First-principles data

[r2SCAN+rVV10] short-circuited SrIrO3(001)/wurtzite Al0.67Sc0.33N(0001)/SrIrO3(001) capacitor with IrO2-terminated electrodes, 8 cation planes thick, ordered alloy with zigzag chains of the rarer cation, cubic perovskite SrIrO3 strained to fit the film, single domain, polarity named as it started, at the interface that the polarization points away from (remark: not checked against measurements; the electrode is strained by up to 5.1%; the film didn't stay uniform, so its phase and any polarization are only the starting ones; an electrode reconstructed; an interface reacted; the film reconstructed here): areal density of N-N bonds = 1.2 per nm², shortest length of N-N bonds = 1.32 Å, mean length of N-N bonds = 1.32 Å